gas-phase reaction ZnMe(nPr) → ZnHMe + propene by ωB97M-V//PBE0-D3(BJ) (remark: not checked against measurements) -> ΔrH(298 K) 89.7 kJ mol⁻¹, reaction Gibbs free energy at 298 K and 1 bar 48 kJ mol⁻¹, reaction Gibbs free energy at 500 K and 1 bar 18 kJ mol⁻¹, reaction Gibbs free energy at 700 K and 1 bar -12 kJ mol⁻¹